| Formula | Symmetry | System | Functional | Remark | Result |
|---|---|---|---|---|---|
| TiB2 (titanium diboride) | P6/mmm | Sn-for-Ti substitution | RPBE on r2SCAN geometries | not checked against measurements; may not be converged with the cell's size | heat of solution of tin (references: bulk Sn and bulk Ti) 7.50 eV |
| ZrB2 (zirconium diboride) | P6/mmm | migration of the O interstitial | PBEsol on rescaled r2SCAN geometries | not checked against measurements | migration barrier for 3D diffusion without ZPE correction 1.05 eV; energy barrier to diffusion in 3D with zero-point vibrational energy from r2SCAN 1.01 eV |